| Formula | Symmetry | System | Method | Remark | Result |
|---|---|---|---|---|---|
| homogeneous gas reaction in which MoCl4 oxidatively adds SiHCl3 to afford MoH(SiCl3)Cl4 | - | - | r2SCAN-D4//ωB97X-D3(BJ) | the same calculation in ωB97M-V missed its lab check on transition metals' reaction enthalpies | reaction enthalpy at 298 K 118.5 kJ/mol |
| gaseous PH3 | - | name: phosphine | binary-encounter-Bethe (BEB) theory on G0W0 levels//ωB97X-D3(BJ) | not checked against measurements | electron energy at the peak of the ionization cross section 60 eV |
| bare Rh(111) surface | - | band of the bend of CH bonded to two C and Co (mixed with the C-C stretch of CH bonded to two C and Co; the 4th highest in wavenumber of 6 such; 2 modes per cell) at the reacting site after the step CoCp(CO)2 → Co(C5H5)(CO)* + CO*, 1.0 nm² supercell | rev-vdW-DF2 | not checked against measurements; the product may have lower forms | infrared intensity (per cell, field normal to the surface) 0.4 km/mol |
| wurtzite zinc oxide | - | complex of a Cu-on-Zn substitution and an Al-on-Zn substitution, charge 0, C1 symmetry, local vibrational mode: the 5th highest of 7, in a phonon gap | r2SCAN | the structure may be metastable in r2SCAN | share of the mode's kinetic energy (on an O 1.75 Å from the defect's Al) 0.25; share of the mode's kinetic energy (on the defect's Al) 0.15; share of the mode's kinetic energy (on an O 1.79 Å from the defect's Al) 0.13; share of the mode's kinetic energy (on an O 1.80 Å from the defect's Al, the higher in share of 2 such) 0.07; share of the mode's kinetic energy (on a nearby Zn) 0.06; share of the mode's kinetic energy (on an O 1.80 Å from the defect's Al, the lower in share of 2 such) 0.03 |
| (V_O + F) near the interface of amorphous SiO2 with overlying monoclinic HfO2(001) | - | interface 1, 0.2 Å deep in the monoclinic HfO2 | HSE06 | one site in one model; the defect moves or rebonds away from this site; includes a wider rearrangement of the stack; its depth differs with its charge; not checked against measurements | passivation reaction energy (negative if exothermic) exchanging atoms with F2 molecules (Fermi level at mid-gap of monoclinic HfO2) -2.67 eV; passivation reaction energy (negative if exothermic) from HF, releasing 1/2 H2 (Fermi level at mid-gap of monoclinic HfO2) 0.23 eV |
| amorphous InGaO_x (In/Ga = 1/1) | - | O atom (bonded to 3 Ga; 3.60 Å from the defect) at an O vacancy (charge +2; the missing O was bonded to 2 In and 2 Ga; nearest metals Ga at 2.0 Å, Ga at 2.1 Å, In at 2.4 Å, In at 2.5 Å and Ga at 3.2 Å) | r2SCAN | such values missed their lab check; a learned potential made the glass | quadrupole coupling C_Q of ¹⁷O 6.01 MHz; field-gradient asymmetry η 0.18 |
| CoSi2 | Fm-3m | interstitial F, another low site, F next to 2 Si, host Co displaced off the lattice sites, 1.07 Å from the nearest ideal Co site | r2SCAN | - | vibrational energy ħω of F in the fixed host (lowest of three modes) 27 meV; vibrational energy ħω of F in the fixed host (middle of three modes) 35 meV; vibrational energy ħω of F in the fixed host (highest of three modes) 50 meV |
| amorphous InZnO_x (In/Zn = 1/3) | - | O atom (of a hydroxyl; neighbours Zn at 1.94 Å (which has 4 O), In at 2.07 Å (6 O); H at 1.001 Å; 1.0 Å from the defect) at interstitial H (charge +1; as a hydroxyl; nearest metals Zn at 2.4 Å, Zn at 2.5 Å, In at 2.6 Å, In at 2.9 Å and Zn at 2.9 Å) | r2SCAN ΔSCF | a learned potential made the glass; includes a lasting rearrangement of the glass; without the cell's charged background, about 0.2 eV higher per unit of positive charge | core-level O 1s binding-energy shift (relative to its element's mean in the defect-free film) 0.82 eV |
| adsorbed Pt atom on the Si-terminated (011) surface of PtSi (cell axes b < a < c) carrying 15.8 preadsorbed Si per nm² | - | 1.58 nm² surface supercell | RPBE//rev-vdW-DF2 | the same calculation in rev-vdW-DF2 missed its lab check on clean surfaces; the surface itself rearranges; the search may have missed a lower arrangement of the layer | formation energy (against Pt(s)) -1.09 eV; change in adsorption energy from the clean surface (positive if weaker) -1.51 eV |
| MgO | Fm-3m | B on Mg's site next to Li on Mg's site, charge -1, spin 1/2, about Cs symmetry, nucleus: O with 6 Mg at 2.04 to 2.12 Å, 4.16 Å from the atom with the most spin, mean of 2 alike | r2SCAN on HSE06 geometries | in a test radical the isotropic part was over 25% off the all-electron value | isotropic ¹⁷O hyperfine coupling a -7.30 MHz; axial ¹⁷O hyperfine coupling b (A∥ = a + 2b) -0.36 MHz |
| a-InGaZnO (In:Ga:Zn = 3:1:1) | - | O atom (bonded to 3 In and 1 Zn; 3.19 Å from the defect) at interstitial H (charge +1; as a hydroxyl; nearest metals Zn at 2.3 Å, In at 2.6 Å, In at 2.6 Å, In at 2.6 Å and In at 3.0 Å) | HSE06 on r2SCAN geometries | such values missed their lab check; a learned potential made the glass; the structure isn't a minimum in HSE06; includes a lasting rearrangement of the glass | quadrupole coupling C_Q of ¹⁷O 2.42 MHz |
| an N vacancy near the interface of Al2O3 on GaN(0001) | - | 0.9 Å into the GaN from interface 2, the N face, (000-1), of GaN against Al2O3 | HISS | one site in one model; shallow levels aren't counted; a lower state of another sort isn't counted | stable charge with the Fermi level at the VBM of GaN 3 e; stable charge with the Fermi level at the CBM of GaN 0.00 e |
| the transition state of the gas-phase protolysis Rh(NH2)F5 + NH3 → Rh(NH2)2F4 + HF | - | quartet path | ωB97X-D3(BJ) | - | magnitude of the imaginary frequency 167 cm-1; total Hirshfeld charge on the first reactant's atoms -0.31 e; net spin population on the first reactant's atoms 2.09 |
| ZrCl4* → ZrCl3* + Cl* step on Al-terminated D0₂₃-ZrAl3(110) | - | - | rev-vdW-DF2 | this method missed its lab check | activation barrier from the adsorbed reactant 0.97 eV; energy of the transition state relative to the gas-phase reactant -1.46 eV |
| As solute atom at a CSL interface of Cu(111) and Ru(0001) | - | 0.72 nm² of interface per solute atom, supercell with 13:12 surface cells, rotation angle 16.1°, in-plane strains in Ru of -2.7% and -2.7% | r2SCAN | not checked against measurements; an idealized interface, with no sites tried inside the Ru; the conductor would break within itself first | free-surface segregation energy from a substitutional site in bulk Cu (negative if bound) (solute on the Ru fracture surface) -2.09 eV |
| orthorhombic Hf0.5Zr0.5O2(100) film on an amorphous SiO2 substrate | - | O atom (bonded to 1 Si at 1.64 Å, 1 Hf at 2.15 Å and 1 Zr at 2.21 Å; 3.0 Å from the defect's centre; 0.1 Å into the orthorhombic Hf0.5Zr0.5O2 from the interface) at an O vacancy with added F (charge +1; 0.7 Å into the orthorhombic Hf0.5Zr0.5O2 from the interface) in a stack | PBEsol ΔSCF on HSE06 geometries | atoms' shifts narrowly missed their lab check; one small model of the interface; the alloy is an ordered stand-in | core-level O 1s binding-energy shift (relative to the mean line inside the orthorhombic Hf0.5Zr0.5O2 without the defect) 0.79 eV; initial-state part of the O 1s shift (relative to the mean line inside the orthorhombic Hf0.5Zr0.5O2 without the defect) 0.15 eV; final-state (screening) part of the O 1s shift (relative to the mean line inside the orthorhombic Hf0.5Zr0.5O2 without the defect) 0.64 eV |
| Si0.75Ge0.25(001)/SiO2 heterostructure with the Si0.75Ge0.25 epitaxially strained to Si | - | Si atom (bonded to 3 O at 1.62 to 1.65 Å and 1 Si at 2.56 Å; 1.3 Å from the defect's centre; 1.7 Å into the amorphous SiO2 from the interface) at an O vacancy (charge 0; 2.2 Å into the amorphous SiO2 from the interface) in a stack | PBEsol ΔSCF on HSE06 geometries | atoms' shifts narrowly missed their lab check; one small model of the interface; the alloy is an ordered stand-in; the frozen core made Si's shifts 12% too large in test molecules; includes this model's interface dipole | core-level Si 2p binding-energy shift (relative to the mean line inside the Si0.75Ge0.25 without the defect) 2.93 eV; initial-state part of the Si 2p shift (relative to the mean line inside the Si0.75Ge0.25 without the defect) 1.51 eV; final-state (screening) part of the Si 2p shift (relative to the mean line inside the Si0.75Ge0.25 without the defect) 1.42 eV |
| (001)Ge/GeO2 structure (model no. 2) | - | O atom (bonded to 2 Ge at 1.75 Å with an angle of 123°; 3.7 Å from the defect's centre; 1.8 Å into the amorphous GeO2 from the interface) at a Ge dangling bond (backed by three Ge) (charge 0; spin moment 1 μB; at the interface) in a stack | r2SCAN ΔSCF on HSE06 geometries | atoms' shifts narrowly missed their lab check; one small model of the interface; the mean of any spin-split line | core-level O 1s binding-energy shift (relative to the same atom without the defect) -0.13 eV |
| near-surface diffusion of atomic N into the Nb(110) slab | - | 1.6 N/nm², most stable surface site → most stable subsurface site within the top 2.15 Å | r2SCAN+rVV10 + harmonic transition-state theory on rescaled rev-vdW-DF2 geometries and vibrations | the same calculation in rev-vdW-DF2 missed its lab check | log10 of the rate constant in s⁻¹ (200 °C) -0.7; log10 of the rate constant in s⁻¹ (300 °C) 1.7; log10 of the rate constant in s⁻¹ (400 °C) 3.4 |
| W(110), with half a layer of O in threefold hollows (2×1) | - | N atom (in H3N2; bonded to 2 H and N, and to W of the surface) of the adsorbed product of the step N2H4 → NHNH2* + H* (N2H4 dissociates at a bond to H), coverage 0.88 per nm² | r2SCAN ΔSCF on r2SCAN+rVV10 geometries | not checked against measurements; the product may have lower forms | core-level N 1s binding-energy shift (relative to N bonded to 2 H and N in gaseous N2H4, after adding the adsorbate-free surface's work function) -0.08 eV; initial-state part of the N 1s shift (relative to N bonded to 2 H and N in gaseous N2H4, after adding the adsorbate-free surface's work function) 3.37 eV; final-state (screening) part of the N 1s shift (relative to N bonded to 2 H and N in gaseous N2H4, after adding the adsorbate-free surface's work function) -3.45 eV |
| 2H-tungsten disulfide | - | complex of a Ta-on-W substitution and a N-on-S substitution, 2H polytype, at the measured lattice, charge -1, Cs symmetry, local vibrational mode: the 2nd highest of 4, mainly a stretch of Ta-N | r2SCAN | - | share of the mode's kinetic energy (on the defect's N) 0.95; share of the mode's kinetic energy (on a Ta 2.03 Å from the defect's N) 0.02; angle of the motion from the c axis (for the defect's N) 66 degrees |
| gas-phase dissociative electron attachment e⁻ + Ti(NMe2)3(OSiH3) → Ti(NMe2)2(OSiH3)⁻ + NMe2 | - | - | r2SCAN-D4//ωB97X-D3(BJ) | not checked against measurements; a ground state's spin is unsure | thermochemical threshold energy at 0 K 3.12 eV |
| an O vacancy near the interface of Al2SiO5 on GaN(0001) | - | 4.0 Å into the amorphous Al2SiO5 from interface 1, the Ga face, (0001), of GaN against Al2SiO5, at a site bonded to 2 Al + 1 Si | HSE06 | one site in one model; a nearby site is lower; a lower state of another sort isn't counted; includes a wider rearrangement of the stack; a lower structure may be missing; this method missed its lab check; includes rebonding | mass-weighted displacement ΔQ between the charge states (+2/0) 20.4 amu^½ Å |
| a-ZrO2/a-SiO2 stack | - | O atom (bonded to 3 Zr at 1.96 to 2.18 Å; 3.3 Å from the defect's centre; 1.6 Å into the amorphous ZrO2 from the interface) at an O vacancy (charge +2; 2.8 Å into the amorphous ZrO2 from the interface) in a stack | r2SCAN ΔSCF on HSE06 geometries | atoms' shifts narrowly missed their lab check; one small model of the interface; includes a wider rearrangement of the stack; atoms move off their sites | core-level O 1s binding-energy shift (relative to the same atom without the defect) 0.96 eV |
| cubic titanium nitride | Fm-3m | C at a vacancy trap on the N sublattice | PBEsol on rescaled r2SCAN geometries | not checked against measurements | log10 of the vacancies per host atom needed to trap half of the C (100 °C) -90.4; log10 of the vacancies per host atom needed to trap half of the C (400 °C) -49.8; log10 of the vacancies per host atom needed to trap half of the C (800 °C) -31.0 |
| a-SiO2/a-InGaZnO4 stack (model 2) | - | O atom (bonded to 1 H at 0.97 Å, 1 Zn at 1.94 Å and 1 In at 2.15 Å; bonded to the added H; 1.8 Å into the amorphous InGaZnO4 from the interface) at Cu on Ga's site with added H (charge -1; 3.7 Å into the amorphous InGaZnO4 from the interface) in a stack | HSE06 ΔSCF | atoms' shifts narrowly missed their lab check; one small model of the interface; includes a wider rearrangement of the stack; a lower structure may be missing | core-level O 1s binding-energy shift (relative to the mean line inside the amorphous InGaZnO4 without the defect) 1.45 eV |
| intermediate of the gas-phase ligand exchange Cu(acac)2 + Al(C2H5)3 → Cu(C2H5)(acac) + Al(C2H5)2(acac) | - | doublet, with both the old and the new bonds; acac: acetylacetonate | PW6B95-D3(BJ)//ωB97X-D3(BJ) | not checked against measurements | enthalpy at 298 K relative to the separated reactants -93.5 kJ/mol |
| TiSi2(001) (Strukturbericht C54, clean surface) | - | surface Ti atom (bonded to H and 8 Si, and to Si of the adsorbate; level with the adsorbate-free surface's top heavy atom) beside intact adsorbed SiH2, surface coverage 0.64 nm⁻² | RPBE ΔSCF on r2SCAN+rVV10 geometries | its lab check passed, but had no case like this; the thin slab distorts; the surface is metastable, as it has a lower form; its calibration, in a metal, may not carry over | core-level Ti 2p3/2 binding energy (from the Fermi level, calibrated to one measured line) 453.77 eV |
| V_As near the Al2O3/InAs(001) interface (In-terminated InAs) | - | 2.0 Å into the InAs from interface 1, the upper cation-terminated (001) face of InAs against Al2O3, site bonded to 4 In | HSE06 | one site in one model | net spin moment (charge state -3) 0.00 μB; shortest distance across the vacancy, In-In (charge state -3) 2.94 Å |
| Zn interstitial in a-Zr2Al2O7 | - | charge +2, Fermi level at the gap centre, ⟨lowest-energy site⟩ averaged over the simulation cells | r2SCAN+rVV10 on r2SCAN geometries | not checked against measurements; a learned potential made the glass | solution energy (against bulk Zn) -0.29 eV; solution energy (against a free Zn atom) -1.97 eV |
| pristine Ta(110) | - | O atom (bonded to 3 Ta of the surface) of adsorbed atomic O, surface coverage 0.81 nm⁻² | PBEsol ΔSCF on r2SCAN+rVV10 geometries | - | core-level O 1s binding energy (from the Fermi level, calibrated to one measured line) 530.81 eV |
| zinc-blende indium phosphide | F-43m | Hg-on-In substitution, charge -1, atom: In with 4 P at 2.53 to 2.57 Å, 4.2 Å from the defect | r2SCAN ΔSCF | such values missed their lab check, which had only other elements; one k-point can split like atoms by about 0.3 eV | core-level In 3d binding-energy shift (relative to the perfect crystal) -0.30 eV; initial-state part of the In 3d shift (relative to the perfect crystal) -0.29 eV; final-state (screening) part of the In 3d shift (relative to the perfect crystal) -0.01 eV |